DD-RSH-CAM run on B-Ta2O5 [C2/c, monoclinic], iron replacing tantalum (FeTa) finished: distance from the Fe atom to its nearest neighbour, O (charge +1) = 1.86 Å, displacement of the Fe atom from the lattice site (charge +1) = 0.28 Å, distance from the Fe atom to its nearest neighbour, O (charge -1) = 1.93 Å, displacement of the Fe atom from the lattice site (charge -1) = 0.15 Å, distance from the Fe atom to its nearest neighbour, O (charge -2) = 1.88 Å, displacement of the Fe atom from the lattice site (charge -2) = 0.03 Å
LDA run on P21/c-phase HfO2 with 3.12% of the cation sites taken by Al and 1.56% of the anion sites taken by H, stress-free, one quasi-random Hf31AlO63H cell finished: mean static permittivity (at fixed strain) = 17.2, lowest principal static permittivity (at fixed strain) = 14.1, middle principal static permittivity (at fixed strain) = 17.9, highest principal static permittivity (at fixed strain) = 19.5
rev-vdW-DF2 run on single Co atom adsorbed on clean WC(0001) with W as the outermost layer (remark: the same calculation in r2SCAN+rVV10 missed its lab check on barriers) finished: hopping diffusion barrier in the easiest direction = 0.457 eV
HSE06 run on ordered Hf0.5Zr0.5O2 [Pc, monoclinic], gallium–tungsten defect pair (GaHf–WHf), polar orthorhombic phase, Hf and Zr in alternate (001) planes, charge 0, spin 1/2, about C1 symmetry, nucleus: Zr with 7 O at 2.06 to 2.27 Å, 3.39 Å from the atom with the most spin finished: net spin on the atom (in its Voronoi cell) = 0.007 electrons, net s spin on the atom (in its PAW sphere) = 0.002 electrons, net d spin on the atom (in its PAW sphere) = 0.005 electrons